Calculated properties

aluminum nitride (AlN), nearest-neighbor Ge_Al–Nᵢ pair, charge -2, atom: Al with 5 N at 1.85 to 2.03 Å, 2.0 Å from the defect by DFT-r2SCAN → Al Bader charge q (ground state) 2.43 e, Δq_Bader(Al) relative to the pristine bulk 0.02 e
gaseous tris(tert-butyl)aluminium (Al(tBu)3), Al atom (bonded to 3 C), single molecule in vacuum by r2SCAN on r2SCAN+rVV10 geometries → ground-state q_Bader(Al) 2.18 e, Bader charge on Al in the core-hole state, including the charge of the hole 2.05 e
gaseous hydridodimethylaluminium (AlHMe2), Al atom (bonded to H and 2 C), isolated molecule by r2SCAN on r2SCAN+rVV10 geometries → ground-state q_Bader(Al) 2.21 e, Bader charge on Al in the core-hole state, including the charge of the hole 2.23 e
diniobium nitride (Nb₂N) in #162, vacancy-assisted Al migration, on the Nb sublattice, in a pair with one Nb vacancy by DFT-r2SCAN → Bader charge of Al in the lowest-energy configuration 1.18 e, magnetic moment of Al in the lowest-energy state 0.0 μB, defect-induced volume change upon relaxation, lowest-energy state -6.4 Å3, d_min(Al-N) in the lowest-energy configuration 2.16 Å
Al at an W site in a-W₂N, averaged over sites by DFT-r2SCAN (remark: a learned potential made the glass) → q_Bader(Al) 1.71 e, atomic volume of Al from Bader analysis 6.9 Å3, m_Al 0.0 μB, nearest-neighbor distance of Al 2.41 Å
pristine (0001) facet of α-phase Al₂O₃, surface Al atom (bonded to 3 O, and to Cl of the adsorbate; 0.4 Å above the adsorbate-free surface's top heavy atom; one of 3 alike) beside intact adsorbed AlCl3, surface coverage 0.73 nm⁻² by r2SCAN on r2SCAN+rVV10 geometries → ground-state q_Bader(Al) 2.46 e, Bader charge on Al in the core-hole state, including the charge of the hole 2.88 e
one Al atom on free-standing monolayer h-BN with a 21.8° tilt boundary of pentagons and heptagons, with B-B bonds, where it lands from below by r2SCAN+rVV10 → q_Bader(Al) 0.73 e, site-projected moment of Al (Hirshfeld scheme) 0.26 μB, total spin moment of the cell 1 μB, minimum Al–N distance 2.39 Å, minimum Al–B distance 2.40 Å
clean (110) surface of NiAl, surface Al atom (bonded to 6 Ni and 2 Al, and to 2 O of the adsorbate; 0.3 Å above the adsorbate-free surface's top heavy atom) beside reacted O3 (split into 3 × O (on Al and Ni)), surface coverage 1.08 nm⁻² by r2SCAN on r2SCAN+rVV10 geometries (remark: other products may be lower) → ground-state q_Bader(Al) 2.08 e, Bader charge on Al in the core-hole state, including the charge of the hole 1.52 e
α-cristobalite SiO₂(101) surface with 4.9 single silanol groups per nm², Al atom (in C4H10AlO; bonded to O and C, and to 2 O of the surface) of the adsorbed product of the step O-H* + AlMe2(OiPr) → O-AlMe(OiPr)* + CH4, surface coverage 0.61 nm⁻² by r2SCAN on r2SCAN+rVV10 geometries (remark: the product may have lower forms) → ground-state q_Bader(Al) 2.42 e, Bader charge on Al in the core-hole state, including the charge of the hole 2.76 e, core-hole-induced increase in the adsorbate's Bader electron count (overestimates CT) 0.24
pristine Cu(111), Al atom (bonded to 2 C, and to 3 Cu of the surface) of intact adsorbed AlHMe2, surface coverage 1.14 nm⁻² by r2SCAN on r2SCAN+rVV10 geometries → ground-state q_Bader(Al) 2.14 e, Bader charge on Al in the core-hole state, including the charge of the hole 1.56 e, core-hole-induced increase in the adsorbate's Bader electron count (overestimates CT) 1.24
Al atom dissolved interstitially in amorphous Sc₂O₃, net charge +3, mean of per-cell minimum-energy sites by DFT-r2SCAN (remark: a learned potential made the glass) → q_Bader(Al) 2.56 e, total spin moment of the cell 0 μB
β-Si3N4 in P63/m, Al on Si's site next to Si on N's site, charge +2, on the N site with 3 Si at 1.73 Å, atom: Al with 4 N at 1.80 to 2.07 Å, part of the defect by DFT-r2SCAN → Al Bader charge q (ground state) 2.39 e
IGZO (InGaZnO₄) in #10, nearest-neighbor Al_Ga–Fᵢ pair, Ga and Zn ordered in rows, charge -1, atom: Al with 1 F at 1.82 Å and 5 O at 1.87 to 2.09 Å, part of the defect by DFT-r2SCAN → Al Bader charge q (ground state) 2.52 e
W2N in I41/amd, Al on N's site by DFT-r2SCAN → Al Bader charge 1.57 e, Al site moment, m(Al) 0.0 μB, defect relaxation volume 15.4 Å3, minimum Al-W distance 2.30 Å, minimum Al-N distance 2.80 Å
an extra Al atom in amorphous TeO2, charge +3, mean over cells by DFT-r2SCAN (remark: a learned potential made the glass; a saddle is unconfirmed) → Bader charge of Al at the highest-energy point of the migration path 2.58 e, net spin moment at the migration saddle point 0 μB, nearest-neighbor distance of Al at the transition state of migration 1.72 Å, elastic strain energy of the glass network at the migration transition state 6.49 eV
clean Si-Co-Si trilayer-terminated CoSi₂(111), Al atom (bonded to 3 C, and to Si and Co of the surface) of intact adsorbed AlEt3, surface coverage 0.91 nm⁻² by r2SCAN on r2SCAN+rVV10 geometries (remark: at best metastable, as a reacted form is lower) → ground-state q_Bader(Al) 2.17 e, Bader charge on Al in the core-hole state, including the charge of the hole 1.63 e, core-hole-induced increase in the adsorbate's Bader electron count (overestimates CT) 1.11
Al single atom on pristine GaS monolayer, free-standing, at its adsorption site by r2SCAN+rVV10 → q_Bader(Al) 0.80 e, site-projected moment of Al (Hirshfeld scheme) 0.15 μB, total spin moment of the cell 1 μB, minimum Al–S distance 2.69 Å
bare RuAl(110), surface Al atom (bonded to 6 Ru and 4 Al, and to Cl and Nb of the adsorbate; level with the adsorbate-free surface's top heavy atom) beside reacted NbCl5 (split into Cl3Nb (on Al and Ru) and 2 × Cl (on Al and Ru)), coverage 1.00 per nm² by r2SCAN on r2SCAN+rVV10 geometries (remark: other products may be lower) → ground-state q_Bader(Al) 1.96 e, Bader charge on Al in the core-hole state, including the charge of the hole 0.61 e
Ti₃AlC(001)/a-HfO₂/Ti₃AlC(001) stack, Al atom (bonded to 12 Ti at 2.84 to 3.14 Å; 4.1 Å into the electrode from the electrode's outer plane) in a stack by DFT-r2SCAN (remark: one small model of the interface; the stack's own moments are left out) → q_Bader(Al) in the ground state -1.36 e
an extra Al atom in amorphous HfO2, charge +3, mean over cells by DFT-r2SCAN (remark: a learned potential made the glass) → Bader charge of Al at the highest-energy point of the migration path 2.56 e, net spin moment at the migration saddle point 0 μB, nearest-neighbor distance of Al at the transition state of migration 1.75 Å, elastic strain energy of the glass network at the migration transition state 7.00 eV
single Al atom on freestanding 1H-TaS₂ monolayer with an S divacancy formed by removing the top and bottom S atoms of one column, at its adsorption site by rev-vdW-DF2 → q_Bader(Al) 1.08 e, site-projected moment of Al (Hirshfeld scheme) 0.00 μB, total spin moment of the cell 0 μB, minimum Al–S distance 2.31 Å, minimum Al–Ta distance 2.69 Å
gaseous (ethyldimethylamine)trihydridoaluminium (AlH3(NEtMe2)), Al atom (bonded to 3 H and N), single molecule in vacuum by r2SCAN on r2SCAN+rVV10 geometries → ground-state q_Bader(Al) 2.21 e, Bader charge on Al in the core-hole state, including the charge of the hole 2.20 e
zinc-blende AlAs in F-43m, vacancy of As, charge +3, atom: Al with 3 As at 2.39 Å, 3.1 Å from the defect by DFT-r2SCAN → Al Bader charge q (ground state) 1.90 e, Δq_Bader(Al) relative to the pristine bulk -0.09 e
one additional Al atom in normal-density a-SiO₂ (bond-switching model), net charge +1, mean of the cells by DFT-r2SCAN (remark: the glass is a bond-switching model) → Bader charge of Al at the highest-energy point of the migration path 2.06 e, net spin moment at the migration saddle point 0 μB, nearest-neighbor distance of Al at the transition state of migration 1.77 Å, elastic strain energy of the glass network at the migration transition state 7.24 eV
iridium oxide (IrO₂) in #136, Alᵢ by DFT-r2SCAN → Al Bader charge 2.55 e, Al site moment, m(Al) 0.0 μB, defect relaxation volume 13.3 Å3, minimum Al-O distance 1.78 Å
ruthenium (Ru) in #225, Al substituting for Ru at the (111) coherent twin boundary by DFT-r2SCAN → net atomic charge of Al from Bader analysis, site nearest the fault plane 2.03 e, distance between aluminum and its closest atom, for Al on the site nearest the fault plane 2.678 Å, net atomic charge of Al from Bader analysis, far from the fault 1.94 e, nearest-neighbor distance of Al far from the fault 2.716 Å, V_rel (far from the fault) 1.1 Å3
anatase titanium dioxide in #141, nearest-neighbor Al_Ti–Hᵢ pair, charge 0, atom: Al with 6 O at 1.85 to 1.96 Å, part of the defect by DFT-r2SCAN → Al Bader charge q (ground state) 2.52 e
4H-silicon carbide in #186, nearest-neighbor Al_Si–Oᵢ pair, 4H polytype, charge -1, on the Si site with 4 C at 1.88 to 1.89 Å, atom: Al with 4 C at 1.99 to 2.07 Å and 1 O at 2.20 Å, part of the defect by DFT-r2SCAN → Al Bader charge q (ground state) 2.32 e
amorphous Al2O3 between Mo(110) electrodes with 6.2 more O per nm², Al atom (bonded to 4 O at 1.77 to 1.79 Å; 3.2 Å into the amorphous Al2O3 from the electrode's outer plane) in a stack by DFT-r2SCAN (remark: one small model of the interface; the stack has a lower, rebuilt form) → q_Bader(Al) in the ground state 2.58 e, number of extra electrons on the core-ionised atom in bands within approximately 1 eV of the Fermi level 0.02
boron nitride (BN) in #216, Al substituting for B at an intrinsic stacking fault (ISF) on (111), in the q = 0 charge state by DFT-r2SCAN → net atomic charge of Al from Bader analysis, site nearest the fault plane 2.52 e, distance between aluminum and its closest atom, for Al on the site nearest the fault plane 1.755 Å, net atomic charge of Al from Bader analysis, far from the fault 2.51 e, nearest-neighbor distance of Al far from the fault 1.748 Å, V_rel (far from the fault) 8.3 Å3
an extra Al atom in amorphous Ga2O3, charge +3, mean over cells' lowest sites by DFT-r2SCAN (remark: a learned potential made the glass) → q_Bader(Al) 2.58 e, total spin moment of the cell 0 μB
molybdenum phosphide (MoP) in #187, vacancy-assisted Al migration, on the Mo sublattice, in a pair with one Mo vacancy by DFT-r2SCAN (remark: a structure wasn't relaxed in its final electronic state) → Bader charge of Al in the lowest-energy configuration 2.12 e, magnetic moment of Al in the lowest-energy state 0.0 μB, defect-induced volume change upon relaxation, lowest-energy state 0.5 Å3, d_min(Al-P) in the lowest-energy configuration 2.50 Å, d_min(Al-Mo) in the lowest-energy configuration 3.13 Å